## SiH2Cl2* dissociation to SiH2Cl* and Cl* on the Ni/Si-terminated NiSi(111) surface at a preadsorbed CO coverage of 8.6 nm⁻², lateral cell area: 1.16 nm²
optB88-vdW//rev-vdW-DF2 results
remark: not checked against measurements; the surface itself rearranges; the layer rearranges into a higher form than its reference, and a lower one may exist
Δ_rE for separately adsorbed species: -0.19 eV

## reaction NiCp2* + O* → Ni(Cp)* + cyclo[CH(O)CHCHCHCH]* on Ni(111)
RPBE//rev-vdW-DF2 results
remark: this method puts whole depositions too far uphill
Δ_rE for separately adsorbed species: -0.46 eV

## HCOOH* → COOH* + H* on Ru(0001) precovered with 11.8 F/nm², lateral cell area: 1.02 nm²
optB88-vdW//rev-vdW-DF2 results
remark: not checked against measurements
Δ_rE for separately adsorbed species: 1.20 eV

## bare Ta(110) facet, reaction F* + H* → HF (ligand's removal by adsorbed hydrogen; following HF → F* + H*), lateral cell area of 1.23 nm²
r2SCAN+rVV10 results
remark: not checked against measurements
reaction energy including product desorption: 3.36 eV
pre-desorption reaction energy (to adsorbed products): 2.93 eV
desorption energy of the gaseous product: 0.42 eV

## (101) surface of α-cristobalite SiO2 with a single-silanol density of 4.9 nm⁻², etch step (*O)3SiF + HCl(g) + NH3(g) → (*O)2SiClF + *OH + NH3(g) (HCl breaking the Si-O back bond, with NH3 as the proton's relay), 1.63 nm² slab model
rev-vdW-DF2//r2SCAN+rVV10 results
remark: not checked against measurements; the product is barely a minimum
energy change on forming the adsorbed products from the separated reactants: 0.17 eV

## reaction cyclo[CH(O)CHCHCHCH]* → (Cp)* + O* on Rh(111) precovered with 9.9 O per nm², lateral cell area: 1.01 nm²
r2SCAN+rVV10//rev-vdW-DF2 results
remark: not checked against measurements; the layer rearranges into a higher form than its reference, and a lower one may exist; the search may have missed a lower arrangement of the layer; the slab's lower magnetic state isn't used
Δ_rE for separately adsorbed species: -0.65 eV

## GeSe glass, reaction Ge-Ge + HCl → Ge-Cl + H-Ge of one molecule with one Ge-Ge bond, one bond (d = 2.59 Å) picked for its low-lying product, attacked Ge with 2 Se and 1 Ge neighbours, leaving Ge with 3 Se and 1 Ge neighbours at 107°, 116°, 122° to the bond
r2SCAN on r2SCAN+rVV10 geometries results
remark: the same calculation in r2SCAN+rVV10 missed its lab check on reaction energies; a learned potential made the glass; the molecule splits at another bond first
energy of the product minus that of the free molecule plus the empty glass: -0.16 eV

## the reaction SiBrCH3* → CH3* + SiBr* on Si/Ti-terminated C54-TiSi2(131) (axes a < b < c)
optB88-vdW//rev-vdW-DF2 results
remark: not checked against measurements
Δ_rE for separately adsorbed species: 0.50 eV

## non-crystalline SiCN hydrogenated to 21 at.% H (cell formula Si46N32C26H28), reaction Si-C + H2 → Si-H + H-C of one molecule with one Si-C bond, for one representative 1.91 Å Si–C bond, attacked Si coordinated by 2 N and 2 C, leaving C by 1 H and 3 Si, at 97°, 112° and 127° to the breaking bond
r2SCAN+rVV10 results
remark: this method missed its lab check on reaction energies; the glass is a bond-switching model; this glass's gap and easiest reactions may be those of defects
energy of the product minus that of the free molecule plus the empty glass: 1.70 eV

## CH3CCHCCH2(a) → CH3CCHCCH(a) + H(a) on the Al-terminated (100) face of NiAl
RPBE//rev-vdW-DF2 results
remark: not checked against measurements
Δ_rE for separately adsorbed species: 0.08 eV

## Ta2O5 glass, reaction Ta-O + HBr → Ta-Br + H-O of one molecule with one Ta-O bond, one bond selected for low E_TS, r = 2.01 Å, CN(attacked Ta) = 5 O, CN(leaving O) = 3 Ta, θ(Ta–O–Ta) = 100° and 141° relative to the bond
r2SCAN on r2SCAN+rVV10 geometries results
remark: the same calculation in r2SCAN+rVV10 missed its lab check on reaction energies; a learned potential made the glass; the search is unsure in glasses with a metal; the attacked bond doesn't fully break
energy of the product minus that of the free molecule plus the empty glass: 0.82 eV

## GeSe2 glass, reaction Ge-Se + H2O → Ge-OH + H-Se of one molecule with one Ge-Se bond, single 2.34 Å bond picked for low TS energy, attacked Ge 4-fold coordinated by Se, leaving Se 2-fold coordinated by Ge, bond angle at that Se 103°
r2SCAN+rVV10 results
remark: this method missed its lab check on reaction energies; a learned potential made the glass
energy of the product minus that of the free molecule plus the empty glass: 0.16 eV

## reaction of cyclopentadienylzirconium trichloride (ZrCpCl3*) with Al(CH3)2* to ZrCpCl2* + Al(CH3)2Cl* on Al-terminated D0_23 ZrAl3(110)
rev-vdW-DF2 results
remark: this method puts whole depositions too far uphill
Δ_rE for separately adsorbed species: -0.53 eV

## Si32P4O74 supercell representing PSG with Si/P = 8, reaction Si-O + CH3OH → Si-OCH3 + H-O of one molecule with one Si-O bond, avg. over 3 typical bond sites
r2SCAN on r2SCAN+rVV10 geometries results
remark: the same calculation in r2SCAN+rVV10 missed its lab check on reaction energies; the glass is a bond-switching model
energy of the product minus that of the free molecule plus the empty glass: 0.99 eV

## OH-on-Ga, H-on-As terminated GaAs(110) at one adsorbate per top atom, etch step *Ga + *AsH2 + HBr(g) → *Ga-Br + AsH3(g) (HBr turning AsH2 into AsH3; once the site has reacted with 1 HBr), A = 1.35 nm² per surface cell
RPBE//r2SCAN+rVV10 results
remark: not checked against measurements; other bonds change too; the surface is metastable, as it has a lower form
reaction energy ΔE = E(separated products) − E(separated reactants), best site found: 0.19 eV

## 2×2 In adatom structure of clean InN(0001), reaction CH4(g) → CH3* + H* (dissociative adsorption; CH3 goes to the In rest atom and H to the In adatom) at an adatom and the nearest rest atom (bare In and bare In), lateral cell area of 1.30 nm²
RPBE//r2SCAN+rVV10 results
remark: not checked against measurements; its electronic state is in doubt; the path was followed in a higher electronic state
product energy referenced to the separated reactants: 0.30 eV

## the reaction RuH* + H* → Ru* + H2* on Al/Ru-terminated RuAl(110)
rev-vdW-DF2 results
remark: this method puts whole depositions too far uphill
Δ_rE for separately adsorbed species: 0.14 eV

## reaction Mo(CH3C(O)CC(CH3)O)(acac)* → Mo(acac)* + CH3C(O)CC(CH3)O* on Mo(110) precovered with 11.4 O per nm², 1.75 nm² cell, acac: acetylacetonate
r2SCAN+rVV10//rev-vdW-DF2 results
remark: this method puts whole depositions too far uphill; the layer rearranges into a higher form than its reference, and a lower one may exist; an adsorbed state may be short-lived; the layer has a lower arrangement that the search missed
Δ_rE for separately adsorbed species: -1.60 eV

## the reaction CH3C(C)CH2* → CH3C(C)CH* + H* on Si-terminated Mo5Si3(110)
r2SCAN+rVV10//rev-vdW-DF2 results
remark: not checked against measurements
Δ_rE for separately adsorbed species: 0.06 eV

## hydroxylated bixbyite In2O3(111) at a bridging-OH density of 3.4 nm⁻², reaction O-H* + ZrCl4 → O-ZrCl3* + HCl (first ligand exchange), lateral cell size 1.78 nm²
r2SCAN+rVV10 results
remark: not checked against measurements
energy of the separated products relative to the separated reactants: -0.81 eV
ΔE from infinitely separated reactants to infinitely separated products for the best of the sites tested: -1.14 eV

## hydroxylated monoclinic HfO2(-111) surface with terminal and bridging OH densities of 2.3 and 2.3 nm⁻², respectively, reaction O-SiH2(NEt2)* + H2O → O-SiH2(OH)* + HNEt2 (co-reactant's ligand exchange; following O-H* + SiH2(NEt2)2 → O-SiH2(NEt2)* + HNEt2; the grafted Si is bonded to one O of the surface), lateral cell area of 1.31 nm²
r2SCAN+rVV10 results
remark: not checked against measurements; the by-product is still bonded
pre-desorption reaction energy, from separated reactants to adsorbed products: -0.62 eV
desorption energy of the gaseous product: 0.17 eV

## amorphous Si2N2O terminated with 1.7 NH2, 3.4 OH and 3.4 NH groups per nm², etch step (*NH)(*O)SiF2 + HF(g) + NH3(g) → (*NH)SiF3 + *OH + NH3(g) (HF breaking the Si-O back bond, with NH3 as the proton's relay; once the site has reacted with 1 HF), reacting Si with initial Si–F 1.58, 1.60 Å, Si–O 1.62 Å and Si–N 1.68 Å, 1.62 Å bond cleaved, 1.18 nm² supercell
HSE06-D3(BJ)//r2SCAN+rVV10 results
remark: not checked against measurements; its edge-sharing tetrahedra may be unusually reactive; one patch of a glass that a learned potential made; one site of one small amorphous model; the surface is metastable, as it has a lower form
energy of the separated products relative to the separated reactants: -0.40 eV
energy change on forming the adsorbed products from the separated reactants: -0.62 eV

## AlH(CH3)Cl(ads) → AlHCl(ads) + CH3(ads) on Ni2Al3(10-11) with Al termination
r2SCAN+rVV10//rev-vdW-DF2 results
remark: this method puts whole depositions too far uphill
Δ_rE for separately adsorbed species: 0.07 eV

## the reaction SiHBr3* → SiHBr2* + Br* on Si-terminated hexagonal MoSi2(10-11)
RPBE//rev-vdW-DF2 results
remark: not checked against measurements; the surface itself rearranges; a bond is so stretched that an adsorbate may be little more than its pieces
Δ_rE for separately adsorbed species: -0.55 eV

## Si(001)-(2×1):H surface, apart from the reacting sites, reaction SbCl3(g) → SbCl2* + Cl* (dissociative adsorption) at neighbouring atoms of two dimers in one row (bare Si and bare Si), lateral cell area of 2.36 nm²
HSE06-D3(BJ)//r2SCAN+rVV10 results
remark: not checked against measurements
product energy referenced to the separated reactants: -3.30 eV

## the reaction Hf(N(CH3)2)4* → Hf(CH3NCH2)(N(CH3)2)3* + H* on Si-terminated HfSi(210) (axes b < c < a)
RPBE//rev-vdW-DF2 results
remark: this method puts whole depositions too far uphill
Δ_rE for separately adsorbed species: -0.02 eV

## amorphous Si3N4 with 4.3 F and 4.3 NH per nm², etch step F2(g) → F (on a further H) + F (on a further Si), with the surface's N-Si and Si-N and N-H and Si-N parted, which frees HF, with the surface's N-Si, N-Si and N-N formed (the first reaction of F2 near the Si-N back bond (to *NH) of (*N)2(*NH)SiF), at a site with one Si that starts bonded to F at 1.59, N at 1.69, N at 1.80 and N at 1.84 Å, 1.16 nm² cell
rev-vdW-DF2//r2SCAN+rVV10 results
remark: not checked against measurements; its edge-sharing tetrahedra may be unusually reactive; one patch of a glass that a learned potential made; one site of one small amorphous model; other bonds change too; the surface is metastable, as it has a lower form
relative energy of the product (separated reactants = 0): -3.64 eV

## the reaction SiH4* → SiH3* + H* on Si-terminated NbSi2(10-12) precovered with 3.9 N(CH3)2 per nm², 1.53 nm² cell
RPBE//rev-vdW-DF2 results
remark: not checked against measurements; the layer rearranges into a higher form than its reference, and a lower one may exist; it may split as it lands
Δ_rE for separately adsorbed species: -0.45 eV

## biaxially strained (+3.0%) clean Si(001)-(2×1), reaction In (adatom) + Si (top layer) → In (top layer) + Si (adatom) (an adatom's exchange into the top layer), lateral cell area of 2.51 nm²
HSE06-D3(BJ)//r2SCAN+rVV10 results
remark: not checked against measurements; a bare dimer is flat rather than buckled in some state; its electronic state is in doubt; on this stretched face a flat dimer may be lower
reaction energy (negative = exothermic): 0.81 eV
reaction energy for forming the product at the most favourable site found: 0.56 eV

## reaction of adsorbed hfac with adsorbed CH3OH to give adsorbed Hhfac and adsorbed CH3O on Ir(100), Hhfac: hexafluoroacetylacetone (enol), hfac: hexafluoroacetylacetonate
optB88-vdW//rev-vdW-DF2 results
remark: not checked against measurements
Δ_rE for separately adsorbed species: -0.32 eV

## dissociation of adsorbed CH3CC into adsorbed CH2CC and H on the Co/Si-terminated CoSi2(110) surface
r2SCAN+rVV10//rev-vdW-DF2 results
remark: not checked against measurements
Δ_rE for separately adsorbed species: 0.24 eV

## F-terminated wurtzite ZnO(10-10) with 11.9 F/nm², ligand transfer F* + MoO2Cl2 → Cl* + MoO2FCl, which hands Cl to a top Zn atom (originally bonded to 4 F and 1 O), A = 1.34 nm² per surface cell
HSE06-D3(BJ)//r2SCAN+rVV10 results
remark: not checked against measurements; other bonds change too; the surface is metastable, as it has a lower form
reaction energy from the most strongly bound state found to the separated products: 1.03 eV